DFT results

[DFT-r2SCAN] LiTa3Os4 (P4/mmm, #123): crystal density = 17.91 g/cm^3, energy relative to the most stable decomposition products = 20 meV/atom, cohesive energy = 7.62 eV atom⁻¹, N(EF) = 0.14 per eV per atom
[DFT-r2SCAN] VNiPt (Ama2, #40): crystal density = 13.03 g/cm^3, energy relative to the most stable decomposition products = 40 meV/atom, cohesive energy = 5.44 eV atom⁻¹, N(EF) = 0.62 per eV per atom
[DFT-r2SCAN] VNiPt2 (I4/mmm, #139): crystal density = 15.31 g/cm^3, energy relative to the most stable decomposition products = 31 meV/atom, cohesive energy = 5.64 eV atom⁻¹, N(EF) = 0.75 per eV per atom
[DFT-r2SCAN] Cs4RbCuO3 (C2/m, #12): crystal density = 4.79 g/cm^3, energy relative to the most stable decomposition products = 39 meV/atom, cohesive energy = 2.86 eV atom⁻¹
[r2SCAN+U] BiMg16ScO19 (P21/m, #11): crystal density = 4.07 g/cm^3, energy relative to the most stable decomposition products = 33 meV/atom
[DFT-r2SCAN] InAlCl4 (P21/c): crystal density = 2.63 g/cm^3, energy relative to the most stable decomposition products = -53 meV/atom, cohesive energy = 3.44 eV atom⁻¹
[r2SCAN+rVV10] K2CuAlP2 (P-4m2): crystal density = 3.02 g/cm^3, energy relative to the most stable decomposition products = 47 meV/atom, cohesive energy = 3.35 eV atom⁻¹
[r2SCAN+rVV10] Tl7RuP8O16F16 (C2/m, #12): crystal density = 5.08 g/cm^3, energy relative to the most stable decomposition products = 110 meV/atom, cohesive energy = 4.52 eV atom⁻¹
[DFT-r2SCAN] TcPt4 (I4/m): crystal density = 19.35 g/cm^3, energy relative to the most stable decomposition products = 26 meV/atom, cohesive energy = 5.92 eV atom⁻¹, N(EF) = 0.92 per eV per atom
[r2SCAN+rVV10] SrIn2As2 (P63/mmc): crystal density = 5.52 g/cm^3, energy relative to the most stable decomposition products = -60 meV/atom, cohesive energy = 3.47 eV atom⁻¹
[DFT-r2SCAN] ZnSBr2 (R3m): crystal density = 3.30 g/cm^3, energy relative to the most stable decomposition products = 41 meV/atom, cohesive energy = 2.50 eV atom⁻¹
[DFT-r2SCAN] CsLiCa2Re2O10 (Cmcm, #63): crystal density = 4.77 g/cm^3, energy relative to the most stable decomposition products = 47 meV/atom, cohesive energy = 5.45 eV atom⁻¹
[DFT-r2SCAN] NaNb9W4Se2 (P4/mmm, #123): crystal density = 10.28 g/cm^3, energy relative to the most stable decomposition products = 73 meV/atom, cohesive energy = 6.25 eV atom⁻¹, N(EF) = 0.72 per eV per atom
[DFT-r2SCAN] alpha-elemental boron: crystal density = 2.48 g/cm^3, energy relative to the most stable decomposition products = 0 meV/atom, cohesive energy = 6.19 eV atom⁻¹; vs experimental value: B (phase not stated): cohesive energy = 6.11 eV per atom; B (α, R-3m): density = 2.46 g/cm³ (298 K)
[DFT-r2SCAN] Sr4CaMgAl4N8 (C2, #5): crystal density = 4.15 g/cm^3, energy relative to the most stable decomposition products = 47 meV/atom, cohesive energy = 4.74 eV atom⁻¹
[r2SCAN+U] Mg3Mo3O8 (P21): crystal density = 4.98 g/cm^3, energy relative to the most stable decomposition products = 17 meV/atom
[DFT-r2SCAN] La2Ta12O33 (Cmmm, #65): crystal density = 7.54 g/cm^3, cohesive energy = 7.40 eV atom⁻¹
[DFT-r2SCAN] ReO3-type uranic oxide: crystal density = 6.69 g/cm^3, energy relative to the most stable decomposition products = 15 meV/atom, cohesive energy = 6.72 eV atom⁻¹; vs experimental value: density = 6.69 g/cm³ (δ, cubic)
[DFT-r2SCAN] Zr2SiAsS2 (P-4m2, #115): crystal density = 5.49 g/cm^3, energy relative to the most stable decomposition products = 68 meV/atom, cohesive energy = 5.46 eV atom⁻¹, N(EF) = 0.31 per eV per atom
[DFT-r2SCAN] Ti3Mo2Tc2 (R-3m): crystal density = 8.30 g/cm^3, energy relative to the most stable decomposition products = -29 meV/atom, cohesive energy = 5.81 eV atom⁻¹, N(EF) = 0.64 per eV per atom
[DFT-r2SCAN] KCuCO3 (C2/m, #12): crystal density = 3.24 g/cm^3, energy relative to the most stable decomposition products = 28 meV/atom, cohesive energy = 4.93 eV atom⁻¹
[r2SCAN+rVV10] In6AsP5 (P3m1): crystal density = 4.91 g/cm^3, energy relative to the most stable decomposition products = 9 meV/atom, cohesive energy = 3.40 eV atom⁻¹
[DFT-r2SCAN] BaPtSb (P213, #198): crystal density = 8.37 g/cm^3, energy relative to the most stable decomposition products = 30 meV/atom, cohesive energy = 4.48 eV atom⁻¹, N(EF) = 0.27 per eV per atom
[DFT-r2SCAN] Ca3Ga2Sn3O12 (I-42d, #122): crystal density = 5.23 g/cm^3, cohesive energy = 5.19 eV atom⁻¹